Calculated properties

double perovskite La2MgPtO6, La vacancy (V_{La}) by HSE06 -> (−2/−3) level relative to the valence band maximum 0.79 eV, (−2/−3) level's depth below the conduction band minimum 3.11 eV
cadmium germanium nitride (I-42d, tetragonal), In substitutional on Cd (In_{Cd}) by HSE06 -> (+1/0) level relative to the valence band maximum 2.01 eV, (+1/0) level's depth below the conduction band minimum 0.02 eV
monoclinic aluminum niobate, W substitutional on Nb (W_{Nb}) by HSE06 -> (+1/0) level relative to the valence band maximum 3.31 eV, (+1/0) level's depth below the conduction band minimum 1.36 eV
bixbyite indium(III) oxide, C-Hf pair (C_{O}–Hf_{In}) by PBE0 (remark: C_O–Hf_In(+2) has rearranged away from the named sites) -> (+2/0) level relative to the valence band maximum 2.88 eV
2H-WSe2 (P63/mmc), Ru on W's site by r2SCAN+rVV10 with HSE06 band edges -> (+2/+1) level relative to the valence band maximum 0.11 eV, (+2/+1) level's depth below the conduction band minimum 1.39 eV, (+1/0) level relative to the valence band maximum 0.57 eV, (+1/0) level's depth below the conduction band minimum 0.93 eV, (0/−1) level relative to the valence band maximum 1.32 eV, (0/−1) level's depth below the conduction band minimum 0.18 eV
Zn4Se3S (R3m, rhombohedral), Li substitutional on Zn (Li_{Zn}), site 3a at 0 0 0.74 by HSE06 -> (0/−1) level relative to the valence band maximum 0.11 eV, (0/−1) level's depth below the conduction band minimum 2.36 eV
strontium yttrium oxide (Pnma, orthorhombic), H interstitial (H_{i}) by HSE06 -> (+1/−1) level relative to the valence band maximum 3.58 eV, (+1/−1) level's depth below the conduction band minimum 1.76 eV
α-quartz SiO2 (P3221), C on Si's site next to Ga on Si's site by PBE0 (remark: the host may rearrange around C_Si–Ga_Si(+1)) -> (+1/0) level relative to the valence band maximum 0.84 eV
calcium metagermanate (I41/a, tetragonal), Al substitutional on Ge (Al_{Ge}), site 8d at 0 0 0.5 by HSE06 (remark: further charges may be stable) -> (0/−1) level relative to the valence band maximum 0.61 eV, (0/−1) level's depth below the conduction band minimum 3.97 eV
Dy3CuGeSe7 (P63, hexagonal), Al substitutional on Ge (Al_{Ge}) by r2SCAN with HSE06 band edges (remark: further charges may be stable; 4f levels left out) -> (0/−1) level relative to the valence band maximum 0.24 eV, (0/−1) level's depth below the conduction band minimum 1.79 eV
Ba2YAlSe5 (P-1), Zr on Y's site by r2SCAN+rVV10 with HSE06 band edges (remark: further charges may be stable) -> (+1/0) level relative to the valence band maximum 1.91 eV, (+1/0) level's depth below the conduction band minimum 0.62 eV
Li2MgSi (P-43m, cubic), Si vacancy (V_{Si}) by DD-RSH-CAM (remark: further charges may be stable) -> (+2/+1) level relative to the valence band maximum 0.37 eV, (+2/+1) level's depth below the conduction band minimum 0.07 eV, (+1/0) level relative to the valence band maximum 0.43 eV, (+1/0) level's depth below the conduction band minimum 0.02 eV
HgZn2Te3 (Cc, monoclinic), Li substitutional on Zn (Li_{Zn}), site 4a at 0.0 0.25 0.5 by HSE06 -> (0/−1) level relative to the valence band maximum 0.03 eV, (0/−1) level's depth below the conduction band minimum 1.41 eV
wurtzite aluminum nitride (P63mc, hexagonal), B-Ga pair (B_{Al}–Ga_{Al}) by HSE06 -> (+1/0) level relative to the valence band maximum 0.53 eV, (+1/0) level's depth below the conduction band minimum 5.07 eV
zinc blende indium arsenide, I substitutional on As (I_{As}) by r2SCAN+rVV10 with HSE06 band edges (remark: further charges may be stable) -> (+2/+1) level relative to the valence band maximum 0.41 eV, (+2/+1) level's depth below the conduction band minimum 0.01 eV, (+1/0) level relative to the valence band maximum 0.42 eV, (+1/0) level's depth below the conduction band minimum 0.00 eV
2H-MoSe2 (P63/mmc), N on Se's site by r2SCAN+rVV10 with HSE06 band edges (remark: The perfect crystal gains by a distortion that a defect or a carrier set off in another calculation, so it is probably unstable at 0 K, and these numbers are for the undistorted form) -> (0/−1) level relative to the valence band maximum 0.39 eV, (0/−1) level's depth below the conduction band minimum 1.08 eV
Ag2BeSiSe4 (I-4, tetragonal), Ni substitutional on Be (Ni_{Be}) by DD-RSH-CAM -> (0/−1) level relative to the valence band maximum 2.84 eV, (0/−1) level's depth below the conduction band minimum 0.06 eV
Ga2TeS4 (I4/m, tetragonal), As substitutional on S (As_{S}) by HSE06 -> (+1/0) level relative to the valence band maximum 0.22 eV, (+1/0) level's depth below the conduction band minimum 2.36 eV, (0/−1) level relative to the valence band maximum 0.56 eV, (0/−1) level's depth below the conduction band minimum 2.02 eV
rutile SnO2 (P42/mnm), Zn on Sn's site next to Zn on Sn's site by r²SCAN (remark: Zn_Sn–Zn_Sn(-4) may not be converged) -> (−3/−4) level relative to the valence band maximum 1.94 eV
magnesium thioaluminate (R-3m, rhombohedral), H interstitial (H_{i}) by DD-RSH-CAM -> (+1/−1) level relative to the valence band maximum 1.98 eV, (+1/−1) level's depth below the conduction band minimum 1.77 eV
4H-silicon carbide, H interstitial (H_{i}) by r2SCAN with HSE06 band edges -> (+1/−1) level relative to the valence band maximum 1.82 eV, (+1/−1) level's depth below the conduction band minimum 1.32 eV
Ge2TeSe (R3m, rhombohedral), F substitutional on Te (F_{Te}) by HSE06 -> (0/−1) level relative to the valence band maximum 0.01 eV, (0/−1) level's depth below the conduction band minimum 0.44 eV
Mg2SnGeN4 (Pmn21, orthorhombic), Ge vacancy (V_{Ge}) by r2SCAN with HSE06 band edges -> (+1/0) level relative to the valence band maximum 1.75 eV, (+1/0) level's depth below the conduction band minimum 0.98 eV
LaV3O9 (P21/m, monoclinic), vanadium vacancy (Vac_{V}), site 2e at 0.74 0.25 0.35 by HSE06 -> (+1/0) level relative to the valence band maximum 1.49 eV, (+1/0) level's depth below the conduction band minimum 2.71 eV, (0/−1) level relative to the valence band maximum 2.03 eV, (0/−1) level's depth below the conduction band minimum 2.17 eV, (−1/−2) level relative to the valence band maximum 2.65 eV, (−1/−2) level's depth below the conduction band minimum 1.55 eV
BaAl4S7 (Pmn21, orthorhombic), S on the Al site (S_{Al}), site 4b at 0.25 0.18 0.42 by HSE06 (remark: further charges may be stable) -> (−1/−3) level relative to the valence band maximum 2.47 eV, (−1/−3) level's depth below the conduction band minimum 1.68 eV
Tl4SiS4 (Cc, monoclinic), Br substitutional on S (Br_{S}), site 4a at 0.35 0.35 0.63 by HSE06 -> (+1/−1) level relative to the valence band maximum 1.89 eV, (+1/−1) level's depth below the conduction band minimum 0.55 eV
high-temperature La2WO6, La vacancy (V_{La}), site 2a at 0 0.04 0 by r2SCAN with HSE06 band edges (remark: further charges may be stable) -> (+3/+2) level relative to the valence band maximum 0.56 eV, (+3/+2) level's depth below the conduction band minimum 3.78 eV, (+2/+1) level relative to the valence band maximum 1.25 eV, (+2/+1) level's depth below the conduction band minimum 3.09 eV, (+1/0) level relative to the valence band maximum 1.48 eV, (+1/0) level's depth below the conduction band minimum 2.86 eV
BaCaMgSbP (Cmc21), interstitial H by HSE06 -> (+1/−1) level relative to the valence band maximum 0.65 eV, (+1/−1) level's depth below the conduction band minimum 0.65 eV
Bi3In5S12 (C2/m, monoclinic), interstitial In (In_{i}) by HSE06 -> (+3/+1) level relative to the valence band maximum 1.13 eV, (+3/+1) level's depth below the conduction band minimum 0.96 eV
Bi2W2O9 (Pbcn, orthorhombic), Co substitutional on W (Co_{W}) by r2SCAN with HSE06 band edges (remark: further charges may be stable) -> (−3/−4) level relative to the valence band maximum 2.36 eV, (−3/−4) level's depth below the conduction band minimum 1.21 eV
InGa7O12 (P-1, triclinic), H interstitial (H_{i}) by DD-RSH-CAM -> (+1/0) level relative to the valence band maximum 5.38 eV, (+1/0) level's depth below the conduction band minimum 0.03 eV
MgCd2ZnSe4 (I-4), Al on Mg's site by r2SCAN+rVV10 with HSE06 band edges -> (+1/0) level relative to the valence band maximum 2.20 eV, (+1/0) level's depth below the conduction band minimum 0.03 eV